Calculated properties

Formula; System; Theory; Remark; log10(kf/s⁻¹) at 250 °C
a-HfO2 (6.7 OH/nm²); "reaction C3H7O* → C3H6 + O* + H* at a full inhibitor layer of isopropanol (bound by iPrOH + OH* → C3H7O* + H2O; 5.0 per nm²), 1.19 nm² cell"; transition-state theory on HSE06-D3(BJ)//r2SCAN+rVV10; "r2SCAN+rVV10 missed its lab check on layers' densities and losses; a lower path may exist; one patch of a glass that a learned potential made; with estimated vibrations"; -6.4